Computed values

Ge4 Ni4 Pr3 in Immm, (017) surface plane by r²SCAN -> E_ads of CH3 (r2SCAN) -0.09 eV
Co1 Ni1 U1 in Imma, (010) surface plane by r²SCAN -> E_ads of CH3 (r2SCAN) -0.13 eV
Al1 Ni1 Zr1 in P-62m, (10-11) surface plane by r²SCAN -> E_ads of CH3 (r2SCAN) -0.38 eV
Pd3Se2 in Cmcm, (110) surface, slab: large by r²SCAN -> E_ads of CH3 (r2SCAN) 1.08 eV